An In atom (bonded to 3 C, and to F of the surface) of intact adsorbed InMe3 on Al<sub>2</sub>O<sub>3</sub> (amorphous, 7.2 surface F per nm²) (areal coverage of 0.90 per square nanometer) was studied in HSE06 ΔSCF on r²SCAN+rVV10 geometries (remark: not checked against measurements; one small patch, and a learned potential made the glass; the surface is metastable, as it has a lower form; at best metastable, as a reacted form is lower; a bond of the surface opens), where its core-level In 3d5/2 binding-energy shift (relative to In bonded to 3 C in gaseous InMe3) equals 1.64 eV.
A surface In atom (bonded to 5 O, and to Cl of the adsorbate; 1.0 Å below the adsorbate-free surface's top heavy atom; one of 2 alike) beside the adsorbed product of the step HfCl4 → HfCl3* + Cl* on uncovered (111) face of In<sub>2</sub>O<sub>3</sub> in its bixbyite form (areal coverage of 0.56 per square nanometer) was studied in r²SCAN ΔSCF on r²SCAN+rVV10 geometries (remark: its lab check passed, but had no case like this; the product may have lower forms), where its core-level In 3d5/2 binding-energy shift (relative to the substrate's own line) equals 0.10 eV, its initial-state part of the In 3d5/2 shift (relative to the substrate's own line) equals 0.04 eV and its final-state (screening) part of the In 3d5/2 shift (relative to the substrate's own line) equals 0.06 eV.
A surface In atom (bonded to 3 P, and to Cl of the adsorbate; 0.3 Å below the adsorbate-free surface's top heavy atom) beside reacted HCl (split into Cl (on In) and H (on P)) on bare InP(110) surface (areal coverage of 0.68 per square nanometer) was studied in r²SCAN ΔSCF on r²SCAN+rVV10 geometries (remark: its lab check passed, but had no case like this; other products may be lower), where its core-level In 3d5/2 binding-energy shift (relative to the substrate's own line) equals -0.33 eV, its initial-state part of the In 3d5/2 shift (relative to the substrate's own line) equals -0.61 eV and its final-state (screening) part of the In 3d5/2 shift (relative to the substrate's own line) equals 0.28 eV.
An In atom (in C6H15InN; bonded to 2 C, and to 3 Cu of the surface) of reacted (3-dimethylaminopropyl)dimethylindium (split into C6H15InN (on Cu) and CH3 (on Cu)) on bare Cu(111) (coverage 1.14 per nm²) was studied in PBEsol ΔSCF on r²SCAN+rVV10 geometries (remark: not checked against measurements; other products may be lower), where its core-level In 3d5/2 binding-energy shift (relative to In bonded to 3 C and N in gaseous InMe2(dmp), after adding the adsorbate-free surface's work function) equals -0.51 eV.
Within PBEsol ΔSCF on r²SCAN+rVV10 geometries, an In atom (in CH3In; bonded to C, and to 3 Ir of the surface) of reacted InMe3 (split into CH3In (on Ir) and 2 × CH3 (on Ir)) on 0.25 ML O(fcc)/Ir(111)-(2×2) (areal coverage of 0.98 per square nanometer) (remark: not checked against measurements; other products may be lower) is found to have a core-level In 3d5/2 binding-energy shift (relative to In bonded to 3 C in gaseous InMe3, after adding the adsorbate-free surface's work function) of -0.61 eV.
An In atom (in C4H10In; bonded to 2 C, and to 2 O of the surface) of reacted InEt3 (split into C4H10In (on O) and C2H5 (on In)) on bare a-InGaZnO<sub>4</sub> surface (areal coverage of 0.86 per square nanometer) was studied in r²SCAN ΔSCF on r²SCAN+rVV10 geometries (remark: not checked against measurements; one small patch, and a learned potential made the glass; other products may be lower), where its core-level In 3d5/2 binding-energy shift (relative to In bonded to 3 C in gaseous InEt3) equals 0.06 eV, its initial-state part of the In 3d5/2 shift (relative to In bonded to 3 C in gaseous InEt3) equals 1.15 eV and its final-state (screening) part of the In 3d5/2 shift (relative to In bonded to 3 C in gaseous InEt3) equals -1.09 eV.
An In atom (bonded to 3 C, and to N of the surface) of intact adsorbed InMe3 on amorphous Si3N4 with 4.3 NH2 and 4.3 NH per nm² (coverage 0.86 per nm²) was studied in r²SCAN ΔSCF on r²SCAN+rVV10 geometries (remark: not checked against measurements; one small patch, and a learned potential made the glass; the surface is metastable, as it has a lower form; at best metastable, as a reacted form is lower), where its core-level In 3d5/2 binding-energy shift (relative to In bonded to 3 C in gaseous InMe3) equals -2.62 eV, its initial-state part of the In 3d5/2 shift (relative to In bonded to 3 C in gaseous InMe3) equals -1.43 eV and its final-state (screening) part of the In 3d5/2 shift (relative to In bonded to 3 C in gaseous InMe3) equals -1.19 eV.
Within RPBE ΔSCF on r²SCAN+rVV10 geometries, an In atom (bonded to Ni of the surface) of reacted InCl3 (split into In (on Ni) and 3 × Cl (on Si)) on pristine (010) facet of Pnma NiSi (smallest lattice constant b) (areal coverage of 0.89 per square nanometer) (remark: not checked against measurements; the thin slab distorts; the surface is metastable, as it has a lower form; other products may be lower) is found to have a core-level In 3d5/2 binding-energy shift (relative to In bonded to 3 Cl in gaseous InCl3, after adding the adsorbate-free surface's work function) of -4.18 eV.